Calculated properties

[LDA on r2SCAN+rVV10 geometries] unsupported 6-cation-layer HfO2 (110) slab cleaved from the tetragonal P42/nmc phase, indexed on a 3.6 × 3.6 × 5.2 Å cell, with 3 H2O taken up on each face per 26 Å² cell (remark: the same calculation in r2SCAN+rVV10 missed its lab check; the bare film was held to its symmetry): energy change from the bare film (per H2O taken up, negative if favorable) = -1.858 eV
[PBEsol on r2SCAN+rVV10 geometries] free-standing (011) slab of polar orthorhombic (Pca21) Hf0.5Zr0.5O2 with 8 cation layers, polar axis c, Hf and Zr in alternate planes, with 1 NH3 taken up on each face per 37 Å² cell (remark: not checked against measurements; includes the effect of the field from its faces' net charge; it may have no barrier to the lower form; rough, as the bare film leaves this phase; only metastable): energy change from the bare film (per NH3 taken up, negative if favorable) = -0.313 eV
[HSE06 on r2SCAN+rVV10 geometries] a free-standing (001) film of 2 cation layers cut from polar orthorhombic (Pca21) ZrO2, polar axis c, with 2 H2O taken up on each face and 1 × (H⁺ taken off on the positive face and H⁺ added on the negative face) per 27 Å² cell (remark: not checked against measurements; rough, as the bare film leaves this phase): energy change from the bare film (per cell, taking up H2O, negative if favorable) = -4.203 eV